r²SCAN+U+rVV10 predicts that Gd2W4O15 [P-1] has a bulk modulus of 77 GPa. DFT-r2SCAN predicts that the LiMgGaF6(100) surface [P4_2nm] has a surface energy of 0.8 J/m2.